Calculated properties

| Formula | Theory | q_ads (Bader) [e] | Adsorption-induced work function change at a coverage of one adsorbate per 1.12 nm² [eV] | Maximum harmonic vibrational wavenumber of the adsorbate [cm⁻¹] |
|---|---|---|---|---|
| CH2N* on the N-terminated ε-TaN(10-11) surface | rev-vdW-DF2 | -1.32 | -0.10 | 2969 |